- BaCaIrZn6 [P3m1]: OFR2 (remark: doubtful: it includes the strain energy of another functional's geometry) energy of mixing from Ca2IrZn6 and Ba2IrZn6 in the P-3m1 structure 41.56 meV/atom